1. WRu₅ [P6̄2m]: HSE12s mean density of states in a window of roughly ±0.2 eV centred on E_F 0.603 states/eV per atom
2. 1T-SiTe2 [P-3m1], Bi substituting for Te, 1 in 36: HISS (remark: doubtful) mean density of states in a window of roughly ±0.4 eV centred on E_F 0.266 states/eV per atom
3. RaSb₂O₆ [P3̄1m], (112̄0) surface plane, film 8.0 angstroms in thickness: rMS-RPBEl conduction band minimum below the vacuum level 4.04 eV
4. NiSn₄ [P4/nbm], (100) surface plane, film 12.5 angstroms in thickness: N12 (remark: doubtful: it includes the strain energy of another functional's geometry) specific surface energy 0.77 J m⁻²